Computed values

HSE12s+SOC predicts that MoCu in P21/m has a D(E) averaged from about 0.2 eV below to about 0.2 eV above EF of 0.473 states/eV per atom and a mean Fermi velocity ⟨vF⟩ of 5.022 10⁵ m/s. r²SCAN predicts that V7Cr in I4/mmm (+1.5% biaxial strain parallel to (001)) has a D(E) averaged from about 0.2 eV below to about 0.2 eV above EF of 1.557 states/eV per atom, a strain energy Es of 5.105 meV/atom and a mean in-plane normal stress in the tension-positive convention of 4.047 GPa. HSE12s+SOC gives Ru2CuNi in Pmm2 (lattice parameters set to Ru2PtNi values) a D(E) averaged from about 0.2 eV below to about 0.2 eV above EF of 0.707 states/eV per atom and a mean Fermi velocity ⟨vF⟩ of 3.032 10⁵ m/s. BEEF-vdW gives MoTiSiGe3 in C2 (-1.5% biaxial strain parallel to (010)) a D(E) averaged from about 0.2 eV below to about 0.2 eV above EF of 0.441 states/eV per atom and a mean in-plane normal stress in the tension-positive convention of -5.190 GPa. WC predicts that BaRuAs in P4/nmm has a D(E) averaged from about 0.2 eV below to about 0.2 eV above EF of 0.667 states/eV per atom. LDA gives MnSi4 in Im-3m a D(E) averaged from about 0.2 eV below to about 0.2 eV above EF of 0.621 states/eV per atom, a near-EF spin polarization of -21.22 % and a largest local magnetic moment (spin contribution) of 1.060 μ_B. HISS predicts that Y2Pt2In in Immm has a D(E) averaged from about 0.2 eV below to about 0.2 eV above EF of 0.390 states/eV per atom. LDA gives NbW3CN3 in Amm2 a D(E) averaged from about 0.2 eV below to about 0.2 eV above EF of 0.363 states/eV per atom. r2SCAN+rVV10+SOC gives SnSe in R-3m (lattice parameters set to GeSe values) a D(E) averaged from about 0.2 eV below to about 0.2 eV above EF of 0.279 states/eV per atom and a mean Fermi velocity ⟨vF⟩ of 5.827 10⁵ m/s. r²SCAN gives HfCuSn in P63mc a D(E) averaged from about 0.2 eV below to about 0.2 eV above EF of 0.356 states/eV per atom. r²SCAN predicts that SmOsGe3 in I4mm has a D(E) averaged from about 0.2 eV below to about 0.2 eV above EF of 0.823 states/eV per atom, a near-EF spin polarization of 53.59 % and a largest local magnetic moment (spin contribution) of 5.279 μ_B. PBEsol+SOC predicts that Hf2ZrTiN4 in Pmmm has a D(E) averaged from about 0.2 eV below to about 0.2 eV above EF of 0.360 states/eV per atom. HSE12s gives SrIr2B2 in Fddd a D(E) averaged from about 0.2 eV below to about 0.2 eV above EF of 0.115 states/eV per atom. HSE gives YIrGa5 in P4/mmm a D(E) averaged from about 0.2 eV below to about 0.2 eV above EF of 0.282 states/eV per atom, a G_Hill of 53.94 GPa, a Hill-averaged Young's modulus of 136.7 GPa, a second-order elastic constant C11 of 194.5 GPa, a second-order elastic constant C12 of 33.69 GPa and a second-order elastic constant C13 of 61.96 GPa. r²SCAN predicts that Ga4BP4Sb in R3m has a D(E) averaged from about 0.2 eV below to about 0.2 eV above EF of 0.084 states/eV per atom. mBEEF predicts that Hf2ZrVN4 in P3m1 (on the lattice of Hf2ZrTaN4) has a D(E) averaged from about 0.2 eV below to about 0.2 eV above EF of 0.474 states/eV per atom. BEEF-vdW predicts that FeNi7 in Fm-3m has a D(E) averaged from about 0.2 eV below to about 0.2 eV above EF of 1.268 states/eV per atom, a near-EF spin polarization of -76.79 % and a largest local magnetic moment (spin contribution) of 2.886 μ_B. M06-SX gives HfZn2Sb in I-4m2 a D(E) averaged from about 0.2 eV below to about 0.2 eV above EF of 0.236 states/eV per atom and a mean Fermi velocity ⟨vF⟩ of 7.690 10⁵ m/s. HSE predicts that Hf2Ru6B in Fm-3m (on the lattice of Nb2Ru6B) has a D(E) averaged from about 0.2 eV below to about 0.2 eV above EF of 0.752 states/eV per atom. GGA-PBEsol predicts that CaMg2Zn3 in P4/mmm has a D(E) averaged from about 0.2 eV below to about 0.2 eV above EF of 0.384 states/eV per atom. LAK predicts that Ni2SnSb in P-6m2 (+1.2% biaxial strain parallel to (0001)) has a D(E) averaged from about 0.2 eV below to about 0.2 eV above EF of 0.510 states/eV per atom, a mean Fermi velocity ⟨vF⟩ of 6.460 10⁵ m/s, a strain energy Es of 3.247 meV/atom and a mean in-plane normal stress in the tension-positive convention of 2.393 GPa. HSE predicts that WP2 in C2/m (-3% uniaxial strain along [100]) has a D(E) averaged from about 0.2 eV below to about 0.2 eV above EF of 0.158 states/eV per atom, a strain energy Es of 18.54 meV/atom and a uniaxial stress (+ tensile, − compressive) of -13.95 GPa. HSE predicts that MoSi2-type Au2Al has a D(E) averaged from about 0.2 eV below to about 0.2 eV above EF of 0.204 states/eV per atom and a mean Fermi velocity ⟨vF⟩ of 13.36 10⁵ m/s. r²SCAN gives Mo2Si in I4/mcm (+1.8% shear, axes [100] and [001]) a D(E) averaged from about 0.2 eV below to about 0.2 eV above EF of 0.725 states/eV per atom, a strain energy Es of 2.149 meV/atom and a shearing stress of 2.668 GPa.